DFT results

dithorium oxide phosphate (C2/m, monoclinic), temperature: 1200
functional: PET-MAD corrected by r2SCAN
mean αL (300–1200 K) from MD with a DFT-corrected interatomic potential: -2.1 10⁻⁶/K
highest minus lowest linear CTE along the crystallographic axes (300 to 1200 K, molecular dynamics with a DFT-corrected force field): 18.2 10⁻⁶/K
magnitude of the average coefficient of linear thermal expansion between 300 and 1200 K: 2.1 10⁻⁶/K

PrAcN2 (Pna21, orthorhombic), temperature: 1200
functional: PET-OMat corrected by r2SCAN
mean αL (300–1200 K) from MD with a DFT-corrected interatomic potential: -0.4 10⁻⁶/K
magnitude of the average coefficient of linear thermal expansion between 300 and 1200 K: 0.4 10⁻⁶/K

samarium orthotantalate (P2/c, monoclinic), temperature: 1200
functional: PET-OMat corrected by r2SCAN, by classical dynamics
mean αL (300–1200 K) from MD with a DFT-corrected interatomic potential: 9.8 10⁻⁶/K

CsAlTiO4 (F-43m), temperature: 1200
functional: PET-MAD corrected by r2SCAN
mean αL (300–1200 K) from MD with a DFT-corrected interatomic potential: 0.3 10⁻⁶/K
highest minus lowest linear CTE along the crystallographic axes (300 to 1200 K, molecular dynamics with a DFT-corrected force field): 0.0 10⁻⁶/K
magnitude of the average coefficient of linear thermal expansion between 300 and 1200 K: 0.3 10⁻⁶/K